DFT results

| formula | symmetry | case | method | remark | E_surf [J/m2] |
|---|---|---|---|---|---|
| Ca4Sn2N | I41/amd | (001) surface, 21.5 Å film | GGA-PBEsol | - | 0.60 |
| Mg₃RhAl₃Si₂(101̄0) slab | P6̄2m | 17.4 Å thick | PET-MAD-S 1.6 (machine-learned potential) | - | 1.14 |
| Pd₃Te₂(100) slab | Cmcm | 3.9 Å thick | BEEF-vdW | doubtful: it includes the strain energy of another functional's geometry | 0.38 |
| CuCrS2 | R3m | (11-20) surface, 5.2 Å film | r²SCAN | doubtful: it includes the strain energy of another functional's geometry | 0.81 |
| Ag₃GaAl₂(010) slab | Pmmn | 17.5 Å thick | HSE | doubtful: it includes the strain energy of another functional's geometry | 0.94 |
| CaAu2Zn5 | Immm | (100) surface, 9.5 Å film | r²SCAN | - | 0.96 |
| BaPdZnAl(112̄0) slab | R3m | 10.9 Å thick | HSE | doubtful: it includes the strain energy of another functional's geometry | 0.78 |
| Y3Co | Pnma | (001) surface, 15.4 Å film | HSE | doubtful: it includes the strain energy of another functional's geometry | 1.16 |
| Ti₂Pd₂Ag(100) slab | P4/mbm | 3.7 Å thick | GGA-PBEsol | - | 1.82 |
| Co2NiCu | R3m | (11-20) surface, 3.7 Å film | SevenNet-0 (machine-learned potential) | - | 2.17 |
| In₃Al₂NP₄(010) slab | Cm | 7.8 Å thick | r²SCAN | - | 0.83 |
| Ca₃Mg₂Al₇(100) slab | C2/m | 13.8 Å thick | GGA-PBEsol | - | 0.92 |
| TaMo8 | I4/mmm | (110) surface, 20.0 Å film | r2SCAN+SOC | doubtful: it includes the strain energy of another functional's geometry | 3.06 |
| Ba₂RhNi(112̄0) slab | R3m | 4.2 Å thick | BEEF-vdW | doubtful: it includes the strain energy of another functional's geometry | 0.59 |
| Ni₂CuAl(100) slab | I4/mmm | 7.4 Å thick | GGA-PBEsol | - | 2.32 |
| FeRh₅Ga₄(101) slab | P4/mmm | 11.7 Å thick | r2SCAN+rVV10 | doubtful: it includes the strain energy of another functional's geometry | 2.51 |
| Cd₂HgS₂Se(010) slab | Imm2 | 6.3 Å thick | PET-MAD-S 1.6 (machine-learned potential) | - | 0.39 |
| TiMoGe₄(110) slab | F222 | 6.4 Å thick | GGA-PBEsol | - | 1.42 |
| AlBiS₂(112̄0) slab | R3̄m | 7.0 Å thick | PET-OMAD-S (machine-learned potential) | - | 0.42 |
| Sn₆AsTe₃S₂(010) slab | C2/m | 12.7 Å thick | r²SCAN | - | 0.16 |
| Hg4ZnSe2Te3 | R3m | (11-20) surface, 4.4 Å film | PET-MAD-S 1.6 (machine-learned potential) | - | 0.14 |
| Sc2NiAg | P4/mmm | (110) surface, 9.0 Å film | BEEF-vdW | doubtful: it includes the strain energy of another functional's geometry | 1.18 |
| Mg₃WO₆(010) slab | P2₁/c | 10.6 Å thick | MS1 | doubtful: it includes the strain energy of another functional's geometry | 1.14 |
| Nb₂W₂Mo(110) slab | Fmm2 | 6.5 Å thick | AM05 | doubtful: it includes the strain energy of another functional's geometry | 3.52 |